Simulation summary

compound; symmetry; system; theory; remark; IP [eV]; experiment
TlCsO₂; R3̄m, No. 166; (112̄0) facet, film thickness 3.5 Å; PBEsol; -; 4.2; -
CdO (cadmium(II) oxide); Pm3̄n, No. 223; (111) facet, film thickness 7.2 Å; r²SCAN+rVV10; -; 6.0; -
SrBa₂S₃; P3̄m1, No. 164; (101̄0) facet, film thickness 11.4 Å; r2SCAN; -; 3.8; -
AlInS₃; C2/m, No. 12; ultrathin sheet, number of layers: 2; PBEsol+D3(BJ); -; 6.8; -
GaAuSe₂; P4₂/m, No. 84; (101) facet, film thickness 17.6 Å; PBEsol; -; 5.9; -
BiAgSr; F4̄3m, No. 216; (110) facet, film thickness 5.0 Å; PBEsol; -; 3.1; -
AlIn₂NP₂; Imm2, No. 44; (010) facet, film thickness 5.9 Å; r²SCAN+D3(BJ); -; 4.4; -
RhTeCl; -; sheet; HISS; -; 6.9; -
CuMoO₄ (copper(II) molybdate); Cmcm, No. 63; (110) facet, film thickness 9.6 Å; HSE06; doubtful; 6.1; -
BiBaLi; P6₃/mmc, No. 194; (112̄0) facet, film thickness 12.4 Å; PBEsol+D3(BJ); -; 3.3; -
CdMgSTe; R3m, No. 160; (112̄0) facet, film thickness 10.8 Å; N12; -; 5.0; -
SrSbS₂I; P2₁/m, No. 11; (010) facet, film thickness 15.7 Å; LDA; -; 5.4; -
Al₂CuAgSe₄; I4̄2m, No. 121; (100) facet, film thickness 14.0 Å; r2SCAN; -; 5.7; -
PtAcI; -; Br at the I position in a sheet, 25% Br substitution; r2SCAN; doubtful; 4.9; -
CaPbO3; Pnma; (100) surface, 5.9 Å film; r2SCAN; -; 6.0; -
ScInAl2N4; P3m1; (11-20) surface, 5.0 Å film; PBEsol; -; 4.7; -
double perovskite RhZnLa₂O₆; -; (010) facet, film thickness 8.5 Å; r2SCAN; -; 5.2; -
InZnCsP₂; C2/m, No. 12; (010) facet, film thickness 8.3 Å; HISS+SOC; -; 4.2; -
ZrSSe; P2/m, No. 10; ultrathin sheet, number of layers: 4; vdW-DF3-opt2; -; 6.0; -
Ag2Al2SSe3; C2; (100) surface, 10.8 Å film; SCAN; -; 6.5; -
InCsBr₃; Fm3̄m, No. 225; (110) facet, film thickness 12.1 Å; HISS; -; 6.0; -
LiNa₄I₅; Immm, No. 71; (100) facet, film thickness 6.7 Å; r²SCAN+D4; -; 5.7; -
Rb₃HCl₂; -; (112̄0)-cut slab, approximately 9 Å thick, {110} in cubic notation, with cesium replacing the outermost rubidium; GAM; -; 3.7; -
Ge2Si5C; Cm; (010) surface, 5.5 Å film; HSE06; doubtful: the cells may differ in a second way, such as a distortion that only some of them made, so their differences needn't come from the stated change; 5.1; -
SnHgSe; P3m1, No. 156; (112̄0) facet, film thickness 10.3 Å; rSCAN; -; 4.9; -
BeCdSe2; Pmn21; (100) surface, 9.7 Å film; PBEsol; -; 5.9; -
Bi₂Te₃ (bismuth(III) telluride); R3m, No. 160; ultrathin sheet, 1 monolayer; HLE17; -; 6.7; Bi2Te3 (R-3m): ionisation energy = 5.3 eV (photoemission threshold)
GaIn₄P₄Sb; Imm2, No. 44; (010) facet, film thickness 8.4 Å; HISS+SOC; -; 5.1; -
LaYO4; Cm; (010) surface, 7.9 Å film; EV93; -; 3.5; -
Mo₂Se₃Te; -; neutral missing Te atom in a sheet, periodic cell with 36 atoms; vdW-DF2; doubtful; 5.8; -
Bi₂KRbO₄; C2, No. 5; (100) facet, film thickness 16.3 Å; PBEsol; -; 5.1; -
Cd₂STe; R3m, No. 160; (112̄0) facet, film thickness 8.7 Å; LAK; -; 5.8; -